First-principles data

When thermal ALD cycle IrCl(CO)3/purge/CH3CH2I/purge/H2/purge for Ir growth on Ir(111) (doses: 10 Pa for 2 s then 100 Pa for 10 s then 100 Pa for 10 s, with 5 s purges) is calculated with a mean-field microkinetic model on r²SCAN+rVV10//rev-vdW-DF2 (worse than guessing on published processes) (remark: this model missed its lab check; the model has no sink for the precursor's carbon, so any that stays limits growth; no growth of Ir; that may be false, as this functional puts deposition too far uphill; not yet steady), the net growth per cycle (GPC) of Ir at 100 °C is 0.053 atoms/nm². We ran a mean-field microkinetic model on r²SCAN+rVV10//rev-vdW-DF2 (worse than guessing on published processes) on two-step thermal ALD of IrSi on the Si termination of IrSi(011) (axis convention b < a < c) with the Ir(CH2CHCH2)3 half-cycle followed by the Si2H6 half-cycle (doses: 10 Pa for 2 s then 100 Pa for 10 s, with 5 s purges) (remark: this model missed its lab check; growth from the precursor alone may be false; the model has no sink for the precursor's carbon, so any that stays limits growth; no growth of IrSi, with solid SiC favoured; that may be false, as this functional puts deposition too far uphill) and found that its net growth per cycle (GPC) of Ir at 200 °C is 0.00 atoms/nm² and its net growth per cycle (GPC) of Si at 200 °C is 0.00 atoms/nm².